{"formula": "gas-phase dissociative electron attachment e⁻ + InMe3(OMe2) → InMe2(OMe2) + CH3⁻", "xc": "B2GP-PLYP-D3(BJ)//ωB97X-D3(BJ)", "remark": "not checked against measurements", "thermochemical threshold at 0 K [eV]": 2.81}
{"formula": "unsaturated bond on a Si atom bonded to three other Si atoms, close to the interface of HfO2 on Si(001)", "case": "0.7 Å into the Si from interface 2, the lower (001) face of Si against HfO2, total charge 0, reaction: Si• + HCl → Si-Cl + H", "xc": "HSE06 + transition-state theory with a kT/h prefactor", "remark": "one path at one site in one model; the bonds that change differ from those named; the released atom ends up bonded, not free; an end point may not be fully relaxed; the products have a lower arrangement; not checked against measurements", "zero-point-corrected log10 of the reverse reaction rate in s⁻¹ at 125 °C": -0.2, "zero-point-corrected log10 of the reverse reaction rate in s⁻¹ at 400 °C": 5.4}
{"formula": "polar o-phase (Pca21) Hf0.5Zr0.5O2 (111) film with 4 layers of metal ions and vacuum on both sides", "case": "polar axis along c, alternating Hf and Zr planes, 4 H2O adsorbed on each surface and 1 H⁺ transferred from the positive to the negative surface per 45 Å² cell", "xc": "r2SCAN+rVV10", "remark": "not checked against measurements", "avg. bond length (cation layer no. 1 from the +P surface) [Å]": 2.160, "avg. bond length (cation layer no. 2 from the +P surface) [Å]": 2.141, "avg. bond length (cation layer no. 3 from the +P surface) [Å]": 2.140, "avg. bond length (cation layer no. 4 from the +P surface) [Å]": 2.141}
{"formula": "MoCl5 adsorption complex on OH-covered amorphous SiO2, with 4.1 OH groups/nm²", "case": "adsorbed without dissociation, 0.69/nm²", "xc": "r2SCAN+rVV10", "remark": "one small patch, and a learned potential made the glass; the surface is metastable, as it has a lower form", "net Bader charge of the adsorbate [e]": -0.04, "change in vacuum level on adsorption [eV]": 0.16, "unsigned net spin moment of the adsorbate by Hirshfeld population analysis [μ_B]": 0.97}
{"formula": "atomic F adsorbed on θ-TaN(0001), with a full layer of NH in the places of the next N", "case": "coverage 1.12 per nm², reacted: HF (with H from the surface, unbound)", "xc": "rev-vdW-DF2", "remark": "not checked against measurements; an idealized termination; other products may be lower", "reactive adsorption energy relative to the gas-phase molecule (negative = exothermic) [eV]": -3.67}
{"formula": "InGaZnO4 quenched into the amorphous state at 3 K ps⁻¹", "case": "O atom (neighbours Zn at 1.92 Å (which has 4 O), Zn at 1.96 Å (4 O), In at 2.27 Å (5 O), In at 2.27 Å (6 O); 2.49 Å from the defect) at an O vacancy (charge +2; the missing O was bonded to 2 In and 1 Zn; nearest metals In at 2.2 Å, Zn at 2.5 Å, Ga at 2.9 Å, In at 3.4 Å and Zn at 3.5 Å), 1 eV line broadening, absolute energy scale set by the measured peak of ZnO", "xc": "r2SCAN with half a core hole", "remark": "not checked against measurements; a learned potential made the glass", "cross section at the 1st of 4 maxima in the O K-edge NEXAFS spectrum [Mb]": 1.02, "O K-edge XANES peak height (absolute cross section, 2nd of 4 peaks) [Mb]": 0.93, "O K-edge XAS peak height (absolute cross section, 3rd of 4 peaks) [Mb]": 0.76, "O K-edge absorption cross section at the 4th of 4 peaks [Mb]": 0.80}
{"formula": "gaseous Cd(NEtMe)2", "xc": "PBE0-D3(BJ)", "Cd-L bond length (L bound through N) [Å]": 1.999, "partial charge on the central Cd from IAO population analysis [e]": 1.28, "net atomic charge of the central cadmium atom by Bader partitioning [e]": 1.00}
{"formula": "RuAl", "sg": "Pm-3m, No. 221", "case": "freestanding 1.05 nm (110) film, 5-atomic-layer slab, ordered F adsorption on the top side at a coverage of 7.9 × 10¹⁴ atoms/cm², conduction along [1-10] at 300 K", "xc": "RPBE on rescaled r2SCAN geometries", "remark": "not checked against measurements; functionals differ widely on its moments", "Sharvin conductance per width GSh/W at a Fermi-level offset of -0.2 eV [G₀/nm]": 11.7, "Sharvin conductance per width GSh/W at a Fermi-level offset of -0.1 eV [G₀/nm]": 11.6, "Sharvin conductance per width GSh/W at a Fermi-level offset of +0.1 eV [G₀/nm]": 8.36, "Sharvin conductance per width GSh/W at a Fermi-level offset of +0.2 eV [G₀/nm]": 7.52}